Simulation summary

When the gas-phase dissociative ionization e⁻ + PCl2(OEt) → PCl(OEt) + Cl⁺ + 2 e⁻ is calculated with r²SCAN-D4//ωB97X-D3(BJ) (remark: not checked against measurements), the thermodynamic threshold energy at 0 K is 16.57 eV.
We ran HSE06 on r²SCAN+rVV10 geometries on GaN in the flat-layer P6_3/mmc-type hexagonal structure (planarity imposed), 16.7% of cation sites occupied by Sc (wz (0001) in-plane lattice, ε∥ = 0%, 1 SQS, Ga40Sc8N48) (remark: not checked against measurements) and found that its energy above the wurtzite film is 453.4 meV per formula unit.
When the reaction O-H* + SiMe3(NMe2) + H2O → O-SiMe3* + HNMe2 + H2O (first ligand exchange) on α-cristobalite SiO2(101) with 4.9 single silanols per nm² (1.63 nm² cell) is calculated with r²SCAN+rVV10, the zero-point correction to the activation barrier (from an intermediate) is 0.05 eV, the change in the transition-state energy on including ZPE, versus separated reactants is 0.17 eV, the zero-point correction to the co-adsorption energy of both molecules before reaction is 0.12 eV and the zero-point energy correction to the reaction energy from the separated reactants to the separated products is 0.05 eV.
When an Al atom (in CH4AlO; bonded to O and C, and to 2 O of the surface) of the adsorbed product of the step O-AlMe2* + H2O → O-AlMe(OH)* + CH4 (earlier: AlMe3 monomer binds at O-H and loses Me as CH4) on hydroxyl-terminated α-Al2O3(0001) at a bridging OH coverage of 15.3 nm⁻² (adsorbed at an areal density of 0.73/nm²) is calculated with PBEsol ΔSCF on r²SCAN+rVV10 geometries (remark: its lab check passed, but had no case like this; the product may have lower forms), the Al 2p3/2 binding energy shift relative to the substrate peak is -0.10 eV.
When a Ga atom (bonded to 6 O; to 5 O without the defect; 3.80 Å from the defect) at an O vacancy holding one H (charge +1; as H on metal; the missing O was bonded to 1 In, 1 Ga and 1 Zn; nearest metals Ga at 1.8 Å, In at 2.1 Å, Zn at 2.5 Å, Ga at 2.8 Å and Zn at 3.4 Å) in non-crystalline In–Ga–Zn oxide with [In]:[Ga]:[Zn] = 1:2:1 is calculated with r2SCAN (remark: such values missed their lab check; a learned potential made the glass), the ⁷¹Ga C_Q is 4.4 MHz and the EFG tensor asymmetry is 0.57.
When the reaction O-H* + MoO2Br2 → O-MoOBr2(OH)* on OH-terminated a-MoO3 (4.1 OH/nm²) as a model for molybdenum native oxide (1.46 nm² supercell) is calculated with optB88-vdW//r²SCAN+rVV10 (remark: not checked against measurements; one patch of a glass that a learned potential made), the final-state energy with products adsorbed, relative to reactants at infinite separation is -0.76 eV.
We ran detailed balance with unit sticking on rev-vdW-DF2 on Si2H6 on the Si-terminated C49-TiSi2(021) surface (a < c < b) (remark: this method missed its lab check on binding energies) and found that its log10 of the thermal desorption rate constant k_des in s⁻¹ at 200 °C is 12.4, its log10 of the thermal desorption rate constant k_des in s⁻¹ at 300 °C is 12.9 and its log10 of the thermal desorption rate constant k_des in s⁻¹ at 400 °C is 13.2.
We ran r2SCAN on bixbyite In2O3 [Ia-3] and found that its unit-cell parameter a is 10.176 Å. Experimentally, In2O3 (Ia-3) has a = 10.118 Å (bulk).